Calculated properties

r²SCAN predicts that the (001) surface plane of Ca2Sc3CO4 [I4/mmm] has a work function of 2.83 eV.
r²SCAN+rVV10 predicts that the (110) surface plane of Y2RuPd [Fm-3m] has a work function of 3.65 eV.
PBE gives the (111) surface of L12 ScPt3 [Pm-3m] a work function of 4.83 eV.
r²SCAN gives the (100) surface plane of IrBe [Pm-3m] (alternate slab termination) a work function of 4.67 eV.